Simulation summary

| crystal | system | method | remark | ¹⁷O quadrupole coupling constant (C_Q) [MHz] | quadrupole asymmetry parameter η |
|---|---|---|---|---|---|
| amorphous-phase InGaZnO<sub>4</sub> | O atom (bonded to 1 In, 1 Ga and 1 Zn; 3.29 Å from the defect) at an O vacancy (charge +2; the missing O was bonded to 1 In, 1 Ga and 2 Zn; nearest metals Zn at 1.9 Å, Ga at 2.4 Å, Zn at 2.5 Å, In at 2.6 Å and Ga at 3.4 Å) | r2SCAN meta-GGA | such values missed their lab check; a learned potential made the glass; includes a lasting rearrangement of the glass | 3.85 | 0.82 |